Computed values

NbHfSi4 in Amm2 by PBE → D_calc 6.752 g/cm^3, average nearest-neighbor distance 2.550 Å, lattice parameter along the a axis 3.631 Å, b-axis length 3.624 Å, cell parameter along the c axis 14.35 Å, mean distance d_avg of the 10 nearest atoms from the Nb site 2.729 Å
GaAl2Cr6MgAs3 in P-6m2, +1% biaxial strain in the (0001) plane, other dimensions held by PBE → average nearest-neighbor distance 2.568 Å, distance from magnesium to the closest atom in its first coordination shell 2.826 Å, longest Mg–neighbour distance in the first coordination sphere 3.280 Å
Fe2Cs4O5 in C2/c by PBE+U → ΔH_f -1.66 eV per atom
In2Ga2P3Sb in Cmm2, Imm2 order by PBEsol → total energy with respect to the Amm2-ordered phase -2.478 meV atom⁻¹
In2Ba3O6 in I4/mmm by AM05 (remark: doubtful: it includes the strain energy of another functional's geometry) → ΔH_f -2.25 eV per atom
ReW2NbS8 in Pmm2, -2.4% biaxial strain in the (010) plane by rev-vdW-DF2 → volume per atom 17.1 A^3/atom
NbVC2 in Fd-3m by PET-OMAD-S (machine-learned potential) → transverse sound velocity v_t of the polycrystalline aggregate 4.706 km s⁻¹, elastic-constant Debye temperature T_D 726.0 K
Al2Ga2InSb5 in Imm2 by PBEsol (remark: doubtful: the gap is so narrow that the bands may be inverted) → harmonic average of the effective mass of holes over crystal directions 0.062 mₑ
zirconium dioxide (ZrO2) in P2_1/c, on the lattice of TiO2 by PBEsol (remark: doubtful) → harmonic average of the effective mass of holes over crystal directions 2.612 mₑ
WTi2N3 in I4/mmm by PET-OMAD-S (machine-learned potential) (remark: without LO-TO splitting) → ω_max(Γ) 599 cm⁻¹
PdPtF8 in C2 by HSE06@PBE (remark: doubtful: the step to a band edge, which was taken from another method's bands, may not hold here) → calculated E_g 2.27 eV
caesium telluride (Cs2Te) in P6_3/mmc by PBEsol+D3(BJ) → volume per atom 42.4 A^3/atom
Pb3SnGe4 in P3m1 by PET-MAD-S 1.6 (machine-learned potential) → min. optical phonon freq. at Γ (imag. as negative) 16.47 cm⁻¹
3R-tungsten disulphide, +2% biaxial strain in the (10-10) plane by PBE+D3(BJ) → cell parameter along the c axis 18.49 Å, D_calc 7.629 g/cm^3, average nearest-neighbor distance 2.403 Å, distance from tungsten to the closest atom in its first coordination shell 2.403 Å, longest W–neighbour distance in the first coordination sphere 2.420 Å, strain perpendicular to the (10-10) plane -0.542 %; vs experiment: unstrained WS2 (3R, R3m): a = 3.158, c = 18.49 Å, density = 7.73 g/cm³
GeSi5 in P3m1 by PBE+D2 (remark: doubtful: it includes the strain energy of another functional's geometry) → ΔH_f 0.02 eV per atom
Bi3SbSeTe5 in Cm by LDA (remark: doubtful: the gap is so narrow that the bands may be crossed or inverted) → calculated E_g 0.07 eV